Within r²SCAN, FeSi-type ruthenium monosilicide [P2_13] is found to have a field gradient Vzz (Ru) of 11.5 ×10²¹ V/m², a field gradient's asymmetry (Ru) of 0.00, a quadrupole coupling size (Ru) of 128 MHz, a highest NQR line (Ru) of 38.5 MHz, a field gradient Vzz (Si) of -3.41 ×10²¹ V/m² and a field gradient's asymmetry (Si) of 0.00.

Within r²SCAN, Pd14AuAl [Amm2] is found to have a field gradient Vzz (Al) of -0.73 ×10²¹ V/m², a field gradient's asymmetry (Al) of 0.96, a quadrupole coupling size (Al) of 2.58 MHz and a highest NQR line (Al) of 0.688 MHz.